{"formula": "Li2O3Sn", "sg": "C2/c", "expt.": "Li2O3Sn (β, C2/c): density 4.98 g/cm³ (single crystal, X-ray density, X-ray diffraction)", "xc": "r²SCAN", "theoretical density [g/cm^3]": 5.15, "energy of cohesion [eV/atom]": 4.55}
{"formula": "As2CsIn3Se2", "sg": "I-4m2", "xc": "HSE", "calculated smallest direct band-gap energy E_g,dir [eV]": 1.14}
{"formula": "CaCl4Eu4F6", "sg": "I4/mmm", "xc": "r²SCAN", "calculated band gap [eV]": 1.07}
{"formula": "Ba2O4Tc", "sg": "I4/mmm", "xc": "HSE", "calculated band gap [eV]": 2.91}